First-principles data

## amorphous InGaZnO4, O atom (bonded to 2 In and 2 Ga; 3.88 Å from the defect) at interstitial H (charge -1; as H on metal; nearest metals In at 1.8 Å, Zn at 2.0 Å, Ga at 2.9 Å, Ga at 3.0 Å and Ga at 3.2 Å)
r2SCAN results
remark: such values missed their lab check; a learned potential made the glass; usually not the lowest form at this charge; includes a lasting rearrangement of the glass
¹⁷O quadrupolar coupling constant C_Q: 2.40 MHz
quadrupolar asymmetry parameter η_Q: 0.49